With r²SCAN, with a core hole, we obtain for NbTi$_{3}$C$_{2}$ (R-3m, #166) (element: C) a mean C 1s core-level binding energy from core-hole calculations of 282.03 eV and a site-to-site spread in C 1s binding energy (max − min) of 0.25 eV.